DFT results

[AK13] ordered Sn1.5Si0.5S3 (space group R3, #146): electron effective mass = 1.15 m_0
[HSE06 hybrid DFT] KRb3Cl8F4 (space group I4/mmm): electron effective mass = 0.61 m_0
[r2SCAN+rVV10] ordered PbS0.25Se0.5Te0.25 (space group P4/mmm, #123): electron effective mass = 0.14 m_0
[GGA-PBEsol] Sn3As2S6 (space group P-3) (remark: doubtful): electron effective mass = 0.35 m_0
[HSE06 hybrid DFT] LaTaN2O (space group Fmmm) (remark: doubtful): electron effective mass = 0.37 m_0
[vdW-DF-cx] orthorhombic yttrium indate: electron effective mass = 0.38 m_0
[r2SCAN meta-GGA] Al7P4As3 (space group R3): electron effective mass = 0.32 m_0
[optPBE-vdW] ordered InSe0.5S0.5 (space group P2/m, #10) (remark: doubtful): electron effective mass = 0.29 m_0
[r2SCAN meta-GGA] SrReO3 (space group C2/m): electron effective mass = 1.85 m_0
[rMS-RPBEl] discandium trisulfide (Sc2S3) (space group P-3m1, #164): electron effective mass = 0.73 m_0
[AK13] ordered Al0.75Ga0.25O (space group C2, #5) (remark: doubtful): electron effective mass = 0.87 m_0
[GLLB-SC] Se5 Tl2 (space group C2/m, #12): electron effective mass = 0.21 m_0